Computed values

- Al2 Br1 I1 S2 in #8: rVV10 formation energy -1.2 eV atom⁻¹